[r2SCAN] TbNi2P2 (space group I4/mmm): density ρ = 8.06 g cm⁻³, formation energy with respect to competing phases = -15 meV atom⁻¹, electronic DOS g(EF) = 0.30 per eV per atom
[r2SCAN] Ag2O (space group I41/amd): density ρ = 8.52 g cm⁻³, formation energy with respect to competing phases = 33 meV atom⁻¹, electronic DOS g(EF) = 0.33 per eV per atom; vs lab value: Ag2O (Pn-3m): density 7.14 g/cm³ (298 K)
[r2SCAN] CaYO(BO3) (space group R32): density ρ = 4.00 g cm⁻³, cohesive energy per atom = 6.71 eV per atom
[r²SCAN+U] Li2Cu2CoO5 (space group C2/m): density ρ = 5.49 g cm⁻³, formation energy with respect to competing phases = 80 meV atom⁻¹, electronic DOS g(EF) = 0.22 per eV per atom
[vdW-DF-cx] kyawthuite (BiSbO4) (space group C2/c): density ρ = 8.40 g cm⁻³, formation energy with respect to competing phases = -65 meV atom⁻¹
[r²SCAN+rVV10] LiBaH3 (space group Pm-3m): density ρ = 3.88 g cm⁻³, formation energy with respect to competing phases = -65 meV atom⁻¹, cohesive energy per atom = 2.82 eV per atom; vs lab value: density 3.756 g/cm³ (perovskite, X-ray powder diffraction)
[r²SCAN+D4] WMo2Se4S2 (space group P3m1): density ρ = 7.01 g cm⁻³, formation energy with respect to competing phases = 13 meV atom⁻¹
[vdW-DF-cx] AgBr (space group P4/nmm): density ρ = 6.14 g cm⁻³, formation energy with respect to competing phases = 40 meV atom⁻¹; vs lab value: AgBr (Fm-3m): density 6.47 g/cm³ (single crystal, 293 K)
[r2SCAN] tetradymite-type Sb2Te2S: density ρ = 5.65 g cm⁻³, formation energy with respect to competing phases = 4 meV atom⁻¹, cohesive energy per atom = 2.70 eV per atom
[r2SCAN] ZnHf(CN2)3 (space group P-6c2): density ρ = 4.21 g cm⁻³, formation energy with respect to competing phases = 92 meV atom⁻¹, cohesive energy per atom = 5.78 eV per atom
[r2SCAN] MgAl2C2 (space group P63/mmc): density ρ = 2.92 g cm⁻³, formation energy with respect to competing phases = 80 meV atom⁻¹, cohesive energy per atom = 4.93 eV per atom
[r²SCAN+rVV10] Cs4MnZr2Cl12 (space group P3m1): density ρ = 3.56 g cm⁻³, formation energy with respect to competing phases = 65 meV atom⁻¹, cohesive energy per atom = 4.01 eV per atom
[r2SCAN] Lu3B2N4 (space group Immm): density ρ = 9.99 g cm⁻³, formation energy with respect to competing phases = 127 meV atom⁻¹, cohesive energy per atom = 6.54 eV per atom, electronic DOS g(EF) = 0.08 per eV per atom
[r2SCAN] CeFe4As12 (space group Im-3): density ρ = 7.42 g cm⁻³, formation energy with respect to competing phases = -36 meV atom⁻¹, cohesive energy per atom = 3.69 eV per atom, electronic DOS g(EF) = 0.07 per eV per atom
[r2SCAN] Ruddlesden-Popper Ba2PbO4 (space group I4/mmm): density ρ = 7.29 g cm⁻³, formation energy with respect to competing phases = -23 meV atom⁻¹, cohesive energy per atom = 4.82 eV per atom; vs lab value: density 7.34 g/cm³ (tetragonal)
[PBEsol] CaPdAlSi (space group Cmcm): density ρ = 4.41 g cm⁻³, electronic DOS g(EF) = 0.48 per eV per atom